First-principles data

crystal, space group, functional, remark, result
AgAuCu2In4Ni2, "Cm, No. 8", SCAN+rVV10, -, N(E) within ~0.4 eV of EF 0.402 states/eV per atom
As3Bi2Sb4Se3, "P-1, No. 2", WC, -, N(E) within ~0.4 eV of EF 0.457 states/eV per atom
Lu2SiGeS2, P-4m2, vdW-DF-cx, -, N(E) within ~0.4 eV of EF 0.297 states/eV per atom
Au2InMgZr8, "I4/mmm, No. 139", r2SCAN-L, -, N(E) within ~0.4 eV of EF 0.854 states/eV per atom
Os3RuSe8, "R-3, No. 148", LDA, -, N(E) within ~0.4 eV of EF 0.441 states/eV per atom
HgTi, "P4/mmm, No. 123", GGA-PBEsol, -, N(E) within ~0.4 eV of EF 1.108 states/eV per atom; spin polarization around the Fermi energy -9.05 %; maximum atom-resolved spin moment 0.426 μB
Ge4HfSc, "Pm, No. 6", GGA-PBEsol, -, N(E) within ~0.4 eV of EF 0.296 states/eV per atom
CuNiPd6Zn4, "I4/mmm, No. 139", r2SCAN+rVV10, "doubtful: a missing or small moment may come from starting with too little spin, or none", N(E) within ~0.4 eV of EF 0.535 states/eV per atom